With detailed balance with unit sticking on optB88-vdW//rev-vdW-DF2, we obtain for Al(N(CH3)2)Cl2 adsorbate on RuAl(100) with Al termination (remark: the same calculation in rev-vdW-DF2 missed its lab check on binding energies) a log10 of the thermal desorption rate constant k_des in s⁻¹ at 200 °C of -12.0, a log10 of the thermal desorption rate constant k_des in s⁻¹ at 300 °C of -6.7 and a log10 of the thermal desorption rate constant k_des in s⁻¹ at 400 °C of -2.9.

Calculations on TiCl4 adspecies on the Si termination of C54 TiSi2(111) with rev-vdW-DF2 (remark: this method missed its lab check) yield an Ead (negative = bound) of -0.77 eV and a formation energy referenced to solid Ti and gas-phase HCl and H2 of -5.57 eV.

Calculations on an In atom (bonded to 6 O; 3.37 Å from the defect) at interstitial H (charge +1; as a hydroxyl; nearest metals Ga at 2.4 Å, Ga at 2.7 Å, In at 2.7 Å, Zn at 2.8 Å and Ga at 2.9 Å) in amorphous In-Ga-Zn oxide (In:Ga:Zn = 2:3:1) with DFT (r2SCAN) (remark: such values missed their lab check, which had only other elements; a learned potential made the glass) yield a C_Q(¹¹⁵In) of 108 MHz and a quadrupolar asymmetry parameter ηQ of 0.62.

With r2SCAN-D4//ωB97X-D3(BJ), we obtain for the gas-phase dissociation AlMe2(OH) → AlMe(OH) + CH3 (remark: not checked against measurements) a bond strength (BDE, 0 K) of 3.23 eV.